Calculated properties

crystal  case  theory  remark  log10 of net reaction events per site per second at 150 °C, disregarding competing reactions  log10 of net reaction events per site per second at 250 °C, disregarding competing reactions  log10 of net reaction events per site per second at 350 °C, disregarding competing reactions
non-crystalline SiO2 with 4.1 surface OH groups per square nanometer  reaction [C4H12NSi]* + Ru(acac)2(CO)2 → [C4H12NSi]Ru(acac)2(CO)* + CO (Ru(acac)2(CO)2 = bis(acetylacetonato)dicarbonylruthenium) at a full inhibitor layer of bis(dimethylamino)dimethylsilane (bound by SiMe2(NMe2)2 + H* → SiC4H12N* + C2H7N; 2.1 per nm²), less one molecule per cell,, 10 Pa gas pressure, 1.45 nm² cell  transition-state theory on r2SCAN+rVV10  not checked against measurements; one patch of a glass that a learned potential made; the reference layer relaxed to a lower form; the slab has a lower form; with estimated vibrations  -19.3  -16.2  -14.1